Simulation summary

Task: estimate the DFT-LDA result for rock salt ScS.
Answer: formation energy from the elements -2.25 eV atom⁻¹
As measured, it has a formation enthalpy of -413 kJ/mol (NaCl type, 298 K).

Q: What does DFT-LDA give for Ge4STeSe2 [Pm] (remark: doubtful)?
A: The me* is 0.20 m0.

Q: What does SevenNet-0 (machine-learned potential) give for perovskite MgGeO3 [Pnma]?
A: The frequency of the lowest Γ-point optical mode (negative values denote imaginary frequencies) is -63.01 cm⁻¹.

Q: What does HSE06 hybrid DFT give for the AlBAs2 (11-20) surface [R3m] (9.3 Å slab)?
A: The theoretical direct gap Eg,dir is 1.528 eV.

Q: What does r2SCAN meta-GGA give for the ordered Zr0.2Ti0.8N (001) surface [I4/m] (4.3 Å slab) (remark: doubtful: it includes the strain energy of another functional's geometry)?
A: The surface formation energy is 1.44 J/m2.

Task: estimate the DFT (PBEsol) result for ordered In0.4Ga0.6As [C2].
Answer: a-axis lattice constant 13.03 Å, lattice parameter b 5.846 Å, c lattice constant 9.218 Å, volumetric mass density 5.423 g/cc, average nearest-neighbour interatomic distance 2.498 Å and lattice parameter β (conventional cell) 134.8 degrees

Q: What does DFT (PBEsol) give for a neutral Ta monovacancy (V_Ta) in a sheet of TaMoS4 (36-atom supercell)?
A: The E_vac − EF is 5.89 eV.

Task: estimate the DFT (PBE) result for the (11-20) surface of AgAl [P-6m2] (6.0 Å film).
Answer: average nearest-neighbour interatomic distance 2.660 Å, film thickness t from the outermost nuclear positions 4.176 Å and smallest interatomic separation 2.657 Å

Q: What does DFT (PBEsol) give for a neutral Mo-on-W antisite (Mo_W) in ordered W0.5Mo0.5N [P6_3/mmc] (32-atom supercell, elemental reference states)?
A: The energy of formation is -0.59 eV.

Task: estimate the revPBE result for MnP-type NiSi.
Answer: near-Fermi-level density of states (DOS, window half-width ≈ 0.2 eV) 0.260 states/eV per atom

Task: estimate the Stillinger-Weber (force field) result for Zn3Cd2HgS6 [P1].
Answer: Hill shear modulus 28.69 GPa, VRH Young's modulus 75.72 GPa, maximum phonon frequency at Γ (simulation cell) 451.5 cm⁻¹, ΔE_mix vs. Cm ZnHgS2 and Cm ZnCdS2 0.046 meV/atom, ν_VRH 0.320 and polycrystalline longitudinal elastic wave velocity vl 4.623 km s⁻¹

Task: estimate the r2SCAN+D4 result for the ordered InP0.5As0.5 (11-20) surface [R3m] (10.6 Å slab) (remark: doubtful: it includes the strain energy of another functional's geometry).
Answer: surface formation energy 0.73 J/m2